Simulation summary

intermetallic Au₆CuIn₂ (space group P4₂/mnm), (110) face, 12.5 Å thick film
functional: PBEsol
calculated band gap: 0.0 eV

cubic HfV₂O₇ (space group Pa3̄), substitutional indium impurity at the vanadium site, substituted fraction x = 1/8
functional: DD-RSH-CAM
remark: doubtful
calculated widest gap near the Fermi level: 2.774 eV
calculated gap between filled and empty levels: 2.774 eV

intermetallic Rh₈Sn (space group I4/mmm)
functional: PBEsol
density of states within about 0.2 eV of the Fermi level: 1.569 states/eV per atom
shear modulus (Hill average): 117.5 GPa
Young's modulus (Hill average): 306.7 GPa
elastic constant C11: 438.2 GPa
elastic constant C12: 150.8 GPa
elastic constant C13: 197.6 GPa

Ir4Cu3O12 (space group Im-3)
functional: PBEsol
density of states within about 0.4 eV of the Fermi level: 0.775 states/eV per atom